Calculated properties

lithium tetrabromogallate (space group Cmmm, no. 65), at the lattice parameters of LiAlBr4; LDA (VWN); m$_h$* (harmonic average over directions): 1.010 m0
Li$_2$Co$_3$TaO$_8$ (space group R$\bar{3}$m, No. 166); PW91; m$_h$* (harmonic average over directions): 2.720 m0
LuInGaAlO6 (space group Cm), +2.4% uniaxial strain along [010], other dimensions held; PBEsol (remark: doubtful); m$_h$* (harmonic average over directions): 2.232 m0
ordered Sn$_{0.25}$Si$_{0.75}$O$_2$ (space group C2, No. 5); PBE; m$_h$* (harmonic average over directions): 3.497 m0